Relaxed structures from a DFT study of the reaction O-H* + O-Sn(OH)3* → (O)2Sn(OH)2* + H2O (condensation; following O-H* + SnCl4 → O-SnCl3* + HCl and then O-SnCl3* + H2O → O-SnCl2(OH)* + HCl and then O-SnCl2(OH)* + H2O → O-SnCl(OH)2* + HCl and then O-SnCl(OH)2* + H2O → O-Sn(OH)3* + HCl; the grafted Sn is bonded to one O and two OH of the surface) on hydroxylated α-Al2O3(0001), with 15.3 bridging OH per nm²

They can include metastable forms, forms that only their symmetry keeps from distorting, and reference structures, such as a clean host or a free molecule. Many lattices were held, and may come from another functional. Learned potentials proposed many of the starting structures, and made any amorphous part.

A slab (49 Al, 21 H, 86 O and 1 Sn atoms), relaxed in r2SCAN+rVV10 with the first 35 atoms held:
157
Lattice="12.5758 0 0 -6.2879 10.891 0 0 0 22.5" pbc="T T F"
Al 0.001 0 6
Al 8.085 1.556 6
Al 3.594 3.112 6
Al -0.897 4.668 6
Al 7.187 6.224 6
Al 2.696 7.78 6
Al -1.796 9.335 6
O 11.002 0.59 6.137
O 1.299 1.069 6.137
O 3.871 1.453 6.137
O 6.511 2.146 6.137
O 9.383 2.625 6.137
O -0.621 3.009 6.137
O 2.019 3.702 6.137
O 4.892 4.181 6.137
O 7.464 4.565 6.137
O -2.472 5.258 6.137
O 0.401 5.737 6.137
O 2.972 6.121 6.137
O 5.612 6.814 6.137
O -4.091 7.293 6.137
O -1.519 7.677 6.137
O 1.121 8.369 6.137
O 3.994 8.848 6.137
O 6.565 9.233 6.137
O -3.37 9.925 6.137
O -0.498 10.404 6.137
O 2.074 10.788 6.137
Al 5.39 1.038 7.002
Al 0.899 2.594 7.002
Al 8.984 4.149 7.002
Al 4.492 5.705 7.002
Al 0.001 7.261 7.002
Al -4.49 8.817 7.002
Al 3.594 10.373 7.002
Al 2.695 0.519 7.279
Al 10.779 2.072 7.279
Al 6.289 3.63 7.279
Al 1.798 5.187 7.276
Al -2.695 6.744 7.278
Al 5.39 8.299 7.28
Al 0.899 9.856 7.279
O 4.277 0.07 8.28
O 6.788 0.561 8.278
O 9.599 0.933 8.277
O -0.215 1.619 8.28
O 2.296 2.111 8.272
O 5.109 2.489 8.279
O 7.869 3.18 8.282
O 10.379 3.671 8.278
O 0.612 4.045 8.275
O 3.379 4.732 8.276
O 5.892 5.225 8.277
O 8.702 5.599 8.278
O -1.118 6.291 8.279
O 1.394 6.783 8.278
O 4.208 7.154 8.276
O 6.974 7.846 8.277
O -3.089 8.339 8.277
O -0.285 8.712 8.28
O 2.476 9.403 8.279
O 4.991 9.893 8.277
O -4.773 10.265 8.278
Al 3.596 3.104 9.148
Al -0.903 4.665 9.142
Al 7.189 6.225 9.143
Al 8.087 1.555 9.152
Al 2.697 7.784 9.153
Al -1.798 9.341 9.151
Al 6.29 10.882 9.159
Al 5.39 1.043 9.616
Al 0.892 2.572 9.6
Al 8.979 4.15 9.611
Al 4.495 5.706 9.604
Al -0.005 7.275 9.598
Al -4.491 8.824 9.611
Al 3.594 10.37 9.61
O 2.203 3.583 10.429
O 2.957 6.339 10.44
O 8.365 0.128 10.458
O 11.188 0.474 10.464
O 1.114 0.955 10.465
O 3.87 1.684 10.467
O 6.695 2.043 10.472
O 9.198 2.523 10.465
O -0.623 3.229 10.455
O 4.698 4.081 10.467
O 7.469 4.795 10.468
O -2.291 5.144 10.481
O 0.193 5.637 10.453
O 5.802 6.704 10.455
O 8.314 7.189 10.457
O -1.512 7.895 10.473
O 1.306 8.249 10.475
O 3.804 8.737 10.456
O 6.564 9.454 10.464
O -3.176 9.813 10.467
O -0.672 10.298 10.462
Al 1.785 5.167 11.26
Al 2.703 0.522 11.409
Al 10.778 2.062 11.381
Al 6.284 3.644 11.404
Al -2.688 6.747 11.386
Al 5.386 8.291 11.41
Al 0.924 9.856 11.384
Al 12.554 0.006 11.734
Al 8.061 1.589 11.722
Al 3.578 3.156 11.726
Al -0.899 4.654 11.713
Al 7.177 6.254 11.695
Al 2.712 7.779 11.736
Al -1.791 9.359 11.713
O 6.954 0.443 12.612
O 9.601 1.109 12.565
O -0.425 1.539 12.618
O 2.435 2.019 12.579
H 0.333 2.151 12.641
O 5.11 2.678 12.573
O 7.653 3.109 12.632
O -2.028 3.545 12.63
O 0.597 4.248 12.613
O 3.146 4.7 12.581
O 6.032 5.151 12.585
O 8.692 5.816 12.631
O -1.3 6.19 12.628
O 1.544 6.648 12.637
O 4.231 7.356 12.595
O 6.792 7.774 12.603
O -2.914 8.229 12.614
H 7.519 8.42 12.615
O -0.248 8.885 12.585
O 2.284 9.308 12.614
O 5.117 9.772 12.585
O -4.763 10.439 12.573
O -2.21 10.87 12.623
H 4.808 0.621 12.667
H 8.406 3.721 12.69
H 4.434 6.408 12.667
H 0.637 7.017 12.665
H 3.059 9.896 12.656
H 7.382 0.166 13.428
H -1.564 3.203 13.402
H -1.727 5.9 13.44
H 8.638 6.321 13.449
H 5.365 9.417 13.443
H 9.771 1.373 13.47
H 2.633 1.868 13.51
H 5.262 2.901 13.492
H 6.356 4.906 13.455
H -2.496 8.031 13.456
H -0.133 9.264 13.459
H -4.599 10.683 13.485
Sn 1.823 4.824 14.033
O 2.168 3.215 15.147
H 1.633 6.972 15.171
O 1.564 6.076 15.525
H 2.176 3.445 16.083
